Simulation summary

clean rutile TiO2 (110) surface, ordered monolayer of the thiol C6HF5S (R-SH → RS* + H*, R = pentafluorophenyl, H* on a surface anion) / rev-vdW-DF2 (remark: not checked against measurements; sensitive to the slab's thickness; a small difference, which magnifies errors) / ΔE_rxn per additional molecule for a coverage change from 2.09 to 2.61 nm⁻² (exothermic if negative): -0.2 eV